Calculated properties

clean amorphous Al2O3 surface, surface Al atom (bonded to 3 O, and to Cl of the adsorbate; 0.1 Å below the adsorbate-free surface's top heavy atom) beside intact adsorbed TiCl4, θ = 0.90 nm⁻² | r2SCAN ΔSCF on r2SCAN+rVV10 geometries (remark: its lab check passed, but had no case like this; one small patch, and a learned potential made the glass; at best metastable, as a reacted form is lower) | aluminum 2p3/2 core-electron binding energy shift (ΔCEBE) from the same level in the substrate: 0.04 eV | ΔBE_initial(Al 2p3/2) vs. substrate peak: -0.02 eV | screening component of the substrate-referenced aluminum 2p3/2 binding-energy shift: 0.06 eV
F/AlN(0001) at θ = 0.75 F per surface Al, surface Al atom (bonded to F and 3 N; 1.7 Å below the adsorbate-free surface's top heavy atom; one of 2 alike) beside intact adsorbed MoO2Cl2, θ = 1.00 nm⁻² | r2SCAN ΔSCF on r2SCAN+rVV10 geometries (remark: its lab check passed, but had no case like this; the slab has an unscreened polarization field; the slab's own field lowers the top's lines by roughly 0.55 eV against the substrate's; a bond of the surface opens) | aluminum 2p3/2 core-electron binding energy shift (ΔCEBE) from the same level in the substrate: -0.53 eV | ΔBE_initial(Al 2p3/2) vs. substrate peak: -0.94 eV